Calculations on V2MoW [Pmmm] with optB86b-vdW (remark: doubtful: it includes the strain energy of another functional's geometry) yield a mixing energy relative to VMo and VW in the Cmmm structure of 1.225 meV/atom.